Computed values

Within revPBE+D3(BJ), GeF2 (Pnma) (+1.5% biaxial strain in the (001) plane) (remark: doubtful) is found to have a directionally averaged hole effective mass (harmonic mean) of 5.284 m₀.

hexagonal potassium carbonate (-1.5% uniaxial strain along [0001]) was studied in SevenNet-0+D3(BJ) (machine-learned potential), where its ΔE vs. the undeformed cell equals 0.208 meV atom⁻¹ and its uniaxial stress (+ tensile, − compressive) equals -0.271 GPa.

Within PET-MAD-S 1.6 (machine-learned potential), Hf<sub>4</sub>S<sub>6</sub>TeSe (Pm, No. 6) (remark: doubtful: it includes the strain energy of another functional's geometry) is found to have a formation energy from the elements of -1.7 eV atom⁻¹.

Within rev-vdW-DF2, LiAuMoCl<sub>6</sub> (R3, No. 146) is found to have a crystal density of 4.219 g/cm3, a mean distance to the closest neighbouring atom of 2.409 Å, a unit-cell edge length a of 6.363 Å, a c-axis lattice parameter of 17.26 Å and an average Mo-site bond length (6 nearest neighbors) of 2.395 Å.

WMoSTe3 (P3m1) was studied in HSE06@PBE, where its calculated E<sub>g</sub> equals 0.9 eV.

Within DFT-PBEsol, PbSnZr<sub>2</sub>O<sub>6</sub> (P4/mmm, No. 123) is found to have a volume per atom of 14 Å³ per atom.

Within MS2, Sn<sub>3</sub>Ge<sub>5</sub>Se<sub>7</sub>Te (Pm, No. 6) is found to have a directionally averaged hole effective mass (harmonic mean) of 0.341 m₀.

Mg<sub>10</sub>ZnPb (P-62m, No. 189) was studied in DFT-PBEsol, where its unit-cell edge length a equals 5.496 Å, its c-axis lattice parameter equals 10.12 Å, its crystal density equals 3.234 g/cm3, its mean distance to the closest neighbouring atom equals 3.064 Å, its d<sub>min</sub>(Zn–first shell) equals 3.022 Å and its d<sub>max</sub> from Zn to its first coordination shell equals 3.173 Å.